{"compound": "LaCoGe2", "space_group": "Cmcm", "system": "element: Co", "method": "r²SCAN, with a core hole", "mean Co 2p3/2 binding energy with a core hole [eV]": 777.86, "range of the Co 2p3/2 binding energies over the sites [eV]": 0.00}
{"compound": "YCoGe2", "space_group": "Cmcm", "system": "element: Co", "method": "r²SCAN, with a core hole", "mean Co 2p3/2 binding energy with a core hole [eV]": 777.83, "range of the Co 2p3/2 binding energies over the sites [eV]": 0.00}